Crystal; Symmetry; System; Theory; Mean distance from Si to 4 As neighbours (for the defect's Si, 64-site cell, one k-point) [Å]
CuAu-I ordered InGaAs2; P-4m2; Si on Ga's site, In and Ga in alternate (001) planes (the real alloy is mostly random), charge +1, D2d symmetry; HSE06 at r²SCAN's lattice; 2.409